Calculated properties

hydroxylated ($\bar{1}$11) surface of monoclinic ZrO$_{2}$ with 4.5 bridging OH groups per nm², surface Zr atom (bonded to 6 O, and to O and C of the adsorbate; 1.3 Å below the adsorbate-free surface's top heavy atom) beside intact adsorbed CO2, adsorbed at an areal density of 0.75/nm² by r2SCAN on r2SCAN+rVV10 geometries (remark: a bond of the surface opens) => net Bader charge of the zirconium atom in the ground state 2.66 e, Zr Bader charge (core-hole state, incl. hole charge) 2.70 e
α-quartz O$_{2}$Si, pair made of a carbon dopant on a silicon site and a hydrogen interstitial defect (C$_{\mathrm{Si}}$–H$_{\mathrm{i}}$), total magnetization (μB): 1 for q = 0, 0 for q = -1, metastable minimum for q = 0 by DD-r2SCAN (remark: one charge is never the lowest (negative U); the carrier moves to other atoms on the way, and a lower barrier may exist; such barriers missed their lab check, and real ones can be far lower) => nonradiative hole capture barrier in the Marcus approximation, charge state -1 before capture 1.07 eV
hydroxylated m-HfO$_{2}$($\bar{1}$11) slab with 2.3 singly coordinated and 2.3 bridge-bonded OH groups per nm² of surface, Cl atom (bonded to P, and to Hf of the surface; one of 2 alike) of intact adsorbed PCl3, adsorbed at an areal density of 0.76/nm² by r2SCAN ΔSCF on r2SCAN+rVV10 geometries (remark: not checked against measurements; at best metastable, as a reacted form is lower) => Cl 2p3/2 XPS chemical shift referenced to the Cl atom bonded to P in the free PCl$_{3}$ molecule -0.86 eV, initial-state contribution to the Cl 2p3/2 core-level shift relative to Cl bonded to P in gas-phase PCl$_{3}$ 0.55 eV, Cl 2p3/2 core-level shift minus its initial-state part, relative to Cl bonded to P in gas-phase PCl$_{3}$ -1.41 eV
SiH3N(CH3)2 adsorbed on Si-terminated tetragonal MoSi2(112) precovered with 5.6 I per nm², 1.24 nm² cell by RPBE//rev-vdW-DF2 (remark: the same calculation in rev-vdW-DF2 missed its lab check on clean surfaces; the surface itself rearranges; the layer rearranges into a higher form than its reference, and a lower one may exist; the search may have missed a lower arrangement of the layer) => E$_{ad}$ (negative = bound) 1.80 eV, adsorption energy penalty vs. the clean surface (positive = weaker binding) 2.02 eV
H interstitial defect in the vicinity of the nitrided SiO$_{2}$/4H-SiC{0001} polar-face interface, depth 0.3 Å in a-SiO$_{2}$ from interface 2, C-face 4H-SiC(000$\bar{1}$)/nitrided SiO$_{2}$, binds to 1 N in charge state +1 and to 1 C in charge state -1 by hybrid DFT (HSE06) (remark: one site in one model; a metastable level; includes a wider rearrangement of the stack; its rebonding leaves an atom further out short of a bond; this method missed its lab check) => Franck–Condon level for 0 → -1 above the valence band top of 4H-SiC 2.06 eV, relaxation energy after the vertical transition from charge 0 to -1 0.56 eV, ΔQ (0/-1) 3.1 amu^½ Å
Ir (Fm-3m), cleavage through a sheet of Ni on Ir sites in the (111) plane, 3.91 Ni per nm² or 1 per 4 primitive cells of the plane, neutral cell, cut between atomic planes 2.22 Å apart by DFT (r2SCAN) (remark: not checked against measurements; r2SCAN probably overstates the clean faces' magnetism) => change in rigid work of separation per Ni atom relative to the pure crystal 0.05 eV, theoretical cohesive strength for rigid-block separation 41.5 GPa, relative change in maximum cleavage stress compared with the pristine crystal -2.3 %
amorphous In-Ga-Zn oxide (In:Ga:Zn = 1:3:6), H atom (neighbours Zn at 1.63 Å (which has 3 O), Zn at 1.70 Å (3 O); nearest O at 2.79 and 2.89 Å) at an O vacancy holding one H (charge 0; as H on metal; the missing O was bonded to 4 Zn; nearest metals Zn at 1.8 Å, Zn at 2.2 Å, Zn at 2.8 Å, Zn at 2.9 Å and In at 3.4 Å) by LAK on r2SCAN geometries (remark: not checked against measurements; a learned potential made the glass; it may ionize in a larger cell; this form is never the stable one in HSE06) => isotropic ¹H HFCC 16.9 MHz, principal value of A(¹H) with the smallest magnitude 15.0 MHz, intermediate-magnitude principal value of the ¹H hyperfine tensor 15.3 MHz, principal ¹H hyperfine coupling constant of greatest magnitude 20.3 MHz
HfZrO4 (Pc), Ga on Hf's site next to a vacancy of O, polar orthorhombic phase, Hf and Zr in alternate (001) planes, charge -2, spin 1/2, on the O site with 2 Hf and 1 Zr at a mean 2.11 Å, about C1 symmetry, nucleus: Zr with 7 O at 2.05 to 2.30 Å, with the most spin by r2SCAN on HSE06 geometries (remark: hardly checked against measurements for such a metal; the orbital term is left out, and may be large; the isotropic part lacks core polarization; in a test radical the isotropic part was over 25% off the all-electron value) => ⁹¹Zr anisotropic hyperfine coupling constant b (A∥ = a + 2b) -11.5 MHz
amorphous In2O3, O atom (bonded to 4 In at 2.16 to 2.34 Å), defect-free, quenched sample 7 by r2SCAN with semicore states (remark: such values missed their lab check; a learned potential made the glass) => ¹⁷O quadrupolar coupling constant C_Q 3.72 MHz
Sb diffusion in bulk hcp Ru by DFT-PBEsol (remark: the same calculation in r2SCAN missed its lab check) => diffusion barrier of the Sb_RuV_Ru pair 2.65 eV
hydroxylated α-Al$_{2}$O$_{3}$(0001) surface (15.3 bridging OH nm⁻²), reaction CoCp(CO)2 → Co(C5H5)(CO)* + CO (neutral ligand's displacement), A = 1.37 nm² per surface cell by rev-vdW-DF2//r2SCAN+rVV10 (remark: not checked against measurements; a spin crossing wasn't calculated; a structure isn't fully relaxed; its electronic state is in doubt) => transition-state energy relative to the adsorbed state 1.90 eV, apparent barrier referenced to separated reactants 1.20 eV, activation energy of the reverse reaction starting from the adsorbed products 0.23 eV
HfN (Fm-3m), Rh migration by the vacancy mechanism, on Hf's site, paired with a vacancy of Hf by DFT (r2SCAN) => Q$_{Bader}$(Rh), lowest-energy state -0.22 e, magnetic moment of Rh in the lowest-energy state 0 Bohr magnetons, ΔV$_{rel}$ (ground state) -0.3 Å3, shortest Rh-N distance in the lowest-energy state 2.04 angstrom, shortest Rh-Hf distance in the lowest-energy state 2.58 angstrom
hydroxylated hexagonal La2O3(0001), with 10.0 OH per nm², surface O atom (bonded to H and 2 La, and to Si of the adsorbate; donating an H bond to Cl; 0.3 Å above the adsorbate-free surface's top heavy atom; one of 2 alike) beside reacted SiH2Cl2 (split into SiH2 (on O) and 2 × Cl (on La)), coverage 0.83 per nm² by HSE06 ΔSCF on r2SCAN+rVV10 geometries (remark: its lab check passed, but had no case like this; one of several forms of this termination; the surface is metastable, as it has a lower form; the substrate's O line converged slowly; other products may be lower; a little less sure, as it converged slowly) => O 1s binding energy shift relative to the substrate peak 4.52 eV
ordered In$_{0.25}$Al$_{0.75}$P (P$\bar{4}$3m, No. 215), silicon interstitial defect (Si$_{\mathrm{i}}$), chemically ordered alloy by r2SCAN with HSE06 band edges (remark: a lower state may be missing; the guest may have taken a host atom's site; an unsure finite-size correction; the host's gap may be too narrow) => (4+/2+) defect level above the top of the valence band 0.69 eV, (4+/2+) defect level below the bottom of the conduction band 1.72 eV
monoclinic Ga$_{2}$O$_{3}$, cobalt dopant on a gallium site (CoGa), Ga site, CN = 6 (O), d$_{avg}$ = 2.00 Å, M = 0 μB (q = 0), 1 μB (q = -1), metastable at q = -1 by hybrid DFT (HSE06) (remark: the spin is unsure; a lower electronic state was found; a real capture probably passes through an excited state; such barriers missed their lab check, and real ones can be far lower) => electron capture barrier E$_{b}$ (classical, CCD, initial charge state q = 0) 0.04 eV, Marcus barrier for electron capture in charge state 0 0.04 eV
O vacancy near the interface of amorphous Al$_{2}$O$_{3}$ on one-layer MoS$_{2}$, a-Al$_{2}$O$_{3}$, distance to interface 1: 1.5 Å, site coordination: 3 Al, E$_{F}$ = E$_{VBM}$(ML MoS$_{2}$), reference: O$_{2}$ molecule by HSE06+D3(BJ) (remark: one site in one model; a charge may be bound only by the small cell; not checked against measurements) => formation energy (q = +1) 4.05 eV
diamond-cubic Ge, pair made of substitutional bismuth and substitutional sulfur (BiGe–SGe), most stable geometry for each charge state by hybrid DFT (HSE06) => E$_{f}$(strained) − E$_{f}$(unstrained) for q = +1 at E$_{F}$ = E$_{VBM}$, hydrostatic ΔV/V$_{0}$ = -1.5% 99 meV, E$_{f}$(strained) − E$_{f}$(unstrained) for q = +1 at E$_{F}$ = E$_{VBM}$, hydrostatic ΔV/V$_{0}$ = +1.5% -100 meV, change in defect formation energy at -2% biaxial strain in the (001) plane, most favorable orientation, charge state +1, Fermi level at the VBM 245 meV, change in defect formation energy at +2% biaxial strain in the (001) plane, most favorable orientation, charge state +1, Fermi level at the VBM -20 meV, change in defect formation energy at -1% strain under uniaxial stress along [110] for charge state +1, most favorable orientation, Fermi level at the VBM 70 meV, change in defect formation energy at +1% strain under uniaxial stress along [110] for charge state +1, most favorable orientation, Fermi level at the VBM -39 meV
4H-CSi, pair made of a chlorine dopant on a carbon site and a scandium dopant on a silicon site (ClC–ScSi), 4H polytype, charge +1, spin 1/2, on the quasi-cubic site of C and the quasi-cubic site of Si, about Cs symmetry, nucleus: Cl with 3 Si at 2.24 to 2.53 Å and 1 Sc at 2.49 Å, part of the defect, 2.53 Å from the atom with the most spin by DD-PBE0 on HSE06 geometries (remark: the sign means little, as η is near 1) => eQV_zz/h for ³⁵Cl 15.6 MHz
amorphous oxide of Ga and Zn in the atomic ratio 2:1, Ga atom (neighbours O at 1.83, 1.85 and 1.95 Å; H at 1.52 Å; nearest metal Ga at 2.72 Å; 1.52 Å from the defect) at an O vacancy holding two H (charge 0; as two H on metals; the missing O was bonded to 3 Ga; nearest metals Ga at 1.8 Å, Ga at 2.1 Å, Ga at 2.2 Å, Zn at 3.4 Å and Ga at 3.5 Å) by HSE06 ΔSCF on r2SCAN geometries (remark: not checked against measurements; a learned potential made the glass) => Ga 2p chemical shift in binding energy, referenced to the average of all Ga sites in the defect-free film -0.47 eV
the gas-phase ion-pair formation e⁻ + AsH(NEtMe)2 → AsH(NEtMe)⁻ + NEtMe⁺ (rearranged) + e⁻ by CCSD(T)//ωB97X-D3(BJ) (remark: not checked against measurements) => thermodynamic threshold (T = 0 K) 6.60 eV
otherwise H-covered Ge0.875Sn0.125(001)-2×1, strained to the lattice of Ge (−1.9%), reaction Si2H6(g) → SiH3* + SiH3* (dissociative adsorption) at the two atoms of one dimer (bare Ge and bare Ge), 2.56 nm² cell by RPBE//r2SCAN+rVV10 (remark: r2SCAN+rVV10 missed its lab check on barriers; one random arrangement of the alloy) => transition-state energy relative to the adsorbed state 0.67 eV, apparent barrier referenced to separated reactants 0.89 eV, backward reaction barrier 1.94 eV, maximum uphill energy along the reaction pathway, from any state to any later one 0.89 eV
diamond cubic Si, pair made of substitutional boron and a manganese interstitial defect (B$_{\mathrm{Si}}$–Mn$_{\mathrm{i}}$), overall spin moment 5 μB when the defect charge is +1, 4 μB when it is 0 by DD-r2SCAN (remark: such values missed their lab check) => E$_{em}$^vert (e⁻ capture, initial q = +1) 0.40 eV, vertical defect-to-conduction-band transition energy, initial charge 0 0.55 eV, vertical emission energy for radiative hole capture at charge state 0 0.60 eV, vertical excitation energy from the VBM to the defect level, initial charge state +1 0.75 eV
monoclinic ZrO$_{2}$ of space group P21/c doped with V at a 3.12% cation-site fraction and N at a 1.56% anion-site fraction, relaxed lattice parameters and positions (zero stress), one Zr$_{31}$VO$_{63}$N SQS, no configurational averaging by HSE06 on r2SCAN+rVV10 geometries (remark: not checked against measurements) => HOMO offset relative to the polar orthorhombic Pca2_1 phase, with levels aligned at the anions -0.10 eV, conduction-band offset relative to the polar Pca21 phase (anion-aligned) 0.02 eV
NiSi (Pnma, No. 62), suspended (100)-oriented film, 1.28 nm in thickness,, 20 atomic layers, Si termination top and bottom, bulk-truncated d$_{12}$(Si–Ni) = 0.87 Å, ordered F adatoms (5.4 nm⁻²) on the top face only, 300 K, I ∥ [001] by DFT (r2SCAN) (remark: not checked against measurements) => ballistic conductance per width G/W at -0.2 eV relative to the Fermi level 4.48 G₀/nm, ballistic conductance per width G/W at -0.1 eV relative to the Fermi level 4.91 G₀/nm, ballistic conductance per width G/W at +0.1 eV relative to the Fermi level 5.62 G₀/nm, ballistic conductance per width G/W at +0.2 eV relative to the Fermi level 6.72 G₀/nm